Calculated properties

formula  space group  case  method  DOS within ~0.4 eV of EF [states/eV per atom]
SnCuO2  P4mm  Sb substituting for Cu, 1 in 8  rVV10  0.254